DFT results

With LDA (VWN), we obtain for B2 CoTi (space group Pm-3m) (under uniaxial strain of -2.25% in the [111] direction, other dimensions fixed) a net moment of 0.0 μB per atom.

Calculations on RbHf2PCl6 (space group P4/mmm) with LDA yield a density of states within about 0.2 eV of the Fermi level of 1.103 states/eV per atom.

Calculations on Ni3Co3Fe2 (space group Fmmm) with PBEsol yield a lattice constant a of 6.934 Å, a lattice constant b of 6.974 Å, a lattice constant c of 7.004 Å, a density of 9.111 g/cm³, a mean distance to the nearest neighbour of 2.459 Å and a shortest distance from Fe to its first shell of neighbours of 2.459 Å.

With LDA, we obtain for Zn2CdMgO4 (space group Pmm2) a lowest optical phonon at the zone centre (negative if imaginary) of 70.07 cm⁻¹.

With PBEsol, we obtain for cubic perovskite YAlO3 (space group Pm-3m) (at 2.5 GPa) (remark: without LO-TO splitting) a top optical phonon of 823 cm⁻¹.

Calculations on Ni4CoSi10 (space group I4/m) (-1% (001) biaxial strain) with MACE-MPA-0 (machine-learned potential) yield an energy relative to the unstrained cell of 1.573 meV/atom and a mean in-plane stress, positive in tension of -1.901 GPa.

Calculations on MgLa2TiO6 (space group P21/c) with PBEsol yield a shortest distance from La to its first shell of neighbours of 2.381 Å and a longest distance from La to its first shell of neighbours of 2.777 Å.

With PBE+D3(BJ), we obtain for Hf2TaS5Se (space group P3m1) (+1% uniaxial strain along [1-100]) a volume of 21 Å³ per atom.